Simulation summary

Formula	Space group	Functional	Wire-grid PER at 365 nm [dB]	Wire grid polarizer transmission (365 nm) [%]
YFe₂Ge₂	I4/mmm	Meep, on r²SCAN	24.4	66
Hf₃AlN	Cmcm	Meep, on r²SCAN	26.1	65